Calculated properties

HSE06 gives yttrium(III) telluride (Fddd, #70) a theoretical lowest direct bandgap of 1.29 eV. r²SCAN predicts that ErCuZn2O4 (P-3m1) has a D_calc of 6.70 g cm⁻³ and an energy relative to competing phases of 33 meV/atom. r²SCAN gives the (110) surface plane of Sr7Sn23Sb2O32 (P1, #1) an E_surf of 0.36 J m-2. r²SCAN gives Pd3PtSb4 (P63/mmc, #194) a rigidity modulus of 33 GPa and a Young's modulus E of 91 GPa. HSE06 predicts that Y3InSe5 (P21/m, #11) has a theoretical lowest direct bandgap of 1.56 eV. r²SCAN gives TaCoSi (Pnma) a bulk modulus B of 253 GPa. r²SCAN predicts that HgBe4Te5 (I-4m2, #119) has an E_f of -0.38 eV per atom. HSE06 gives W9TeO30 (P21/m, #11) an E_f of -1.97 eV per atom.